Calculated properties

## CuHgBe2GaTe5 (P21)
r2SCAN+rVV10 results
D_calc: 6.24 g/cm³
energy relative to the most stable decomposition products: 29 meV atom⁻¹

## ZnO
r2SCAN+rVV10 results
bulk elastic modulus: 154 GPa
experiment: bulk modulus 139.4 GPa (wurtzite)

## Sr16UTa6TcO24N8 (P1)
HSE06 hybrid DFT results
calculated VBM–CBM gap: 2.45 eV

## GeWO4 (Cmmm)
r2SCAN+U results
modulus of elasticity in shear: 110 GPa
elastic modulus: 291 GPa